First-principles data

- SnSi$_2$ [Fm-3m]: GFN1-xTB (tight binding) energy difference ΔE with respect to the I-4m2 phase 668.7 meV per atom
- SnGe [P6$_3$mc]: PBE energy difference ΔE with respect to the I-4m2 phase -120.6 meV per atom
- PbSi [P6$_3$mc]: RPBE (remark: doubtful: it includes the strain energy of another functional's geometry) energy difference ΔE with respect to the I-4m2 phase -165.9 meV per atom
- SiGe [P63/mmc]: PET-OMat-S (machine-learned potential) (remark: doubtful: it relaxed to a cell whose proportions differ from the given one's by over 8%) energy difference ΔE with respect to the I-4m2 phase 40.75 meV per atom